Simulation summary

Q: What does GGA-PBEsol give for MnCo2Tl3 [P4/mmm]?
A: The net moment is 0.79 μB per atom.

Q: What does HSE give for GdLu5N6 [C2/m]?
A: The net moment is 0.58 μB per atom.

Task: estimate the GGA-PBEsol result for KNaMnCl6 [C2] (120-degree spiral spin configuration).
Answer: net moment 0.00 μB per atom

Task: estimate the DFT-LDA result for Co3Ni [I4/mmm] (+2% uniaxial strain parallel to [110]).
Answer: net moment 1.36 μB per atom

Q: What does DFT-LDA give for Co2Ga2Se5 [P-3m1] (at 3 GPa)?
A: The net moment is 0.12 μB per atom.

Q: What does optB88-vdW give for zeta-Mn2N?
A: The net moment is 1.35 μB per atom.

Q: What does DFT-LDA give for Cs2MnF4 [Fmmm]?
A: The net moment is 0.00 μB per atom.

Q: What does r²SCAN give for Al2Fe3Ge [R-3m] (remark: not the ground state)?
A: The net moment is 0.92 μB per atom.

Task: estimate the HSE result for PbMoF6 [Fm-3m].
Answer: net moment 0.25 μB per atom

Task: estimate the r²SCAN+rVV10 result for VGaF3 [Pm-3m] ((001) plane strained biaxially by +1%).
Answer: net moment 0.00 μB per atom

Q: What does GGA-PBEsol give for Fe2Pd9Bi [I4/mmm] (remark: not the ground state)?
A: The net moment is 0.74 μB per atom.

Q: What does r²SCAN give for TaWCo6 [Pmm2] (-1% biaxial strain in the (001) plane)?
A: The net moment is 0.44 μB per atom.

Q: What does r²SCAN+D3(BJ) give for TaFeTe2 [P3m1] (magnetic ordering: UUD)?
A: The net moment is 0.08 μB per atom.

Task: estimate the GGA-PBEsol result for FePt3Mg2 [P4/mmm].
Answer: net moment 0.60 μB per atom

Q: What does HSE give for Li2CoCrO4 [C2/m] (+0.5% uniaxial strain parallel to [001])?
A: The net moment is 0.00 μB per atom.

Q: What does GGA-PBEsol give for FePdMg2N [P4/mmm]?
A: The net moment is 0.03 μB per atom.

Task: estimate the GGA-PBEsol result for CoPt2Cu2 [P-3m1] (+2.4% uniaxial strain parallel to [0001]).
Answer: net moment 0.43 μB per atom

Task: estimate the r²SCAN+rVV10 result for CdMoF6 [R-3].
Answer: net moment 0.25 μB per atom

Task: estimate the r²SCAN result for MnPtNiGa [F-43m] (at 8 GPa).
Answer: net moment 1.11 μB per atom

Task: estimate the PBEsol+SOC result for PdFeOTe [Pmmn] (magnetic configuration: parallel).
Answer: net moment 0.77 μB per atom

Q: What does HSE12s give for ZrMn6GaSn5 [P-6m2] (fixed ZrMn6GaPb5 cell)?
A: The net moment is 1.88 μB per atom.

Q: What does r²SCAN give for FeCuSi [Cmcm] (at 16 GPa)?
A: The net moment is 0.00 μB per atom.

Q: What does HSE give for Ti3Ta2AlC2 [P3m1] (fixed Zr3Ta2AlC2 cell)?
A: The net moment is 0.12 μB per atom.

Task: estimate the DD-r²SCANH result for Rb3MnO4 [I-42m] (at 0.5 GPa).
Answer: net moment 0.25 μB per atom